* intermetallic Hf3Fe2Ni (P4/mmm, No. 123): vdW-DF3-opt1 calculated band-gap energy 0.0 eV